| crystal | symmetry | case | method | remark | computed bandgap energy [eV] | measured |
|---|---|---|---|---|---|---|
| HfSnSe2S2 | - | sheet, -0.8% uniaxial strain in its plane, at right angles to a shortest lattice vector | DFT (PBE) | - | 0.00 | - |
| BiClPbZn | P-6m2, #187 | +2% (0001) biaxial strain, out-of-plane dimension fixed | rev-vdW-DF2 | - | 0.00 | - |
| NbSnO4 | Cmmm | at 3 GPa | vdW-DF2 | - | 0.00 | - |
| ordered Ge<sub>0.625</sub>Si<sub>0.375</sub> | P3m1, #156 | -1.6% uniaxial deformation along [11-20] | AM05 | - | 0.00 | - |
| Ge<sub>2</sub>Sc<sub>2</sub>Te<sub>5</sub> | P-3m1, #164 | -2.4% isotropic strain within the (0001) plane | rev-vdW-DF2 | - | 0.39 | - |
| monoclinic In2GaAlN4 | #8 | under uniaxial strain of -0.75% in the [100] direction | HSE06@PBE | - | 1.64 | - |
| ZrNbO4 | P-4m2 | - | DFT (PBE) | - | 0.00 | - |
| GeO<sub>3</sub>Sn | Pm-3m, #221 | - | RPBE | - | 1.83 | - |
| alpha-tellurium dioxide | - | +1.6% (001) biaxial strain, out-of-plane dimension fixed | HSE06@PBE | - | 3.68 | unstrained TeO2 (α, P41212): optical gap = 3.75 eV |
| Cs4BiTaCl12 | R-3m | +1% biaxial strain in the (0001) plane, other dimensions held | WC | - | 1.11 | - |
| CGe<sub>2</sub>Si | Cm, #8 | +3% uniaxial deformation along [001] | GFN1-xTB (tight binding) | - | 0.00 | - |
| O<sub>6</sub>PbSn<sub>2</sub>Sr | P4/mmm, #123 | - | HSE06@PBE | - | 2.77 | - |
| MoSSe<sub>3</sub>W | Pmn2<sub>1</sub>, #31 | -1% isotropic strain within the (010) plane | GFN1-xTB (tight binding) | - | 1.03 | - |
| CdCl2-type MnCl2 | R-3m | on the lattice of CdCl2 | vdW-DF-C09 | - | 1.79 | - |
| NiAs-type CuSn | - | P = 3 GPa | DFT (PBE) | - | 0.00 | - |
| PbSiS3 | R3c | - | hybrid DFT (HSE06) | - | 2.10 | - |
| ordered Sn<sub>0.3125</sub>Ge<sub>0.0625</sub>Si<sub>0.625</sub> | P2, #3 | +1% isotropic strain within the (100) plane | hybrid DFT (HSE06) | - | 0.42 | - |
| B<sub>3</sub>N<sub>5</sub>Sb<sub>2</sub> | R3m, #160 | P = 5 GPa | DFT (PBEsol) | - | 0.00 | - |
| Bi<sub>3</sub>Sb | R3m, #160 | +1.5% (0001) biaxial strain, out-of-plane dimension fixed | DFT (LDA) | - | 0.00 | - |
| trigonal In4Te2SeS | #156 | under uniaxial strain of -1% in the [11-20] direction | hybrid DFT (HSE06) | doubtful: the step to a band edge, which was taken from another method's bands, may not hold here | 0.63 | - |
| ordered Hf<sub>0.5</sub>Ti<sub>0.5</sub>O<sub>2</sub> | P-4m2, #115 | - | WC | - | 2.34 | Hf0.5Ti0.5O2 (orthorhombic, Pbcn): optical gap = 3.42 eV (film, annealed, indirect allowed transition, XPS Hf:Ti 0.38:0.62, optical absorption) |
| PbSnF4 | C2221 | +1% biaxial strain in the (010) plane | HSE06@PBE | - | 4.17 | unstrained PbSnF4 (fluorite, Fm-3m): band gap = 3.5 eV (quenched to room temperature) |
| SnGe3 | P-6m2 | -2% biaxial strain in the (0001) plane | B3PW91 | doubtful | 0.27 | - |
| Ge<sub>6</sub>Si<sub>5</sub>Sn | P-4m2, #115 | +3.38% shear deformation between [110] and [001] | GLLB-SC | - | 0.50 | - |
| ZrSiO4 | F-43m | - | HSE06@PBE | - | 6.48 | ZrSiO4 (body-centred tetragonal, I41/amd): band gap = 6.5 eV (approximate) |
| cubic barium tin oxide | - | Pmmm initial structure | GW (G0W0@PBE) | - | 2.10 | band gap = 3.1 eV (perovskite) |
| Ag<sub>2</sub>NbO<sub>6</sub>Ta | R-3, #148 | - | HSE06@PBE | - | 3.43 | - |
| ordered Mg<sub>0.25</sub>Cd<sub>0.75</sub>Te | Cm, #8 | -1.2% isotropic strain within the (010) plane | HSE06@PBE | - | 1.89 | - |
| Li2TaNbO6 | P4/m | - | HSE06@PBE | - | 3.86 | - |
| bismuth thiophosphate | Cmcm, #63 | - | DFT (LDA) | - | 1.00 | - |
| MgPd | Pm-3m, #221 | constrained to the MgAu lattice | revPBE | - | 0.00 | - |
| tungsten(VI) oxide | P1, #1 | -0.75% isotropic strain within the (001) plane | BLYP | - | 2.58 | WO3 (P21/c): band gap = 2.8 eV (n-type) |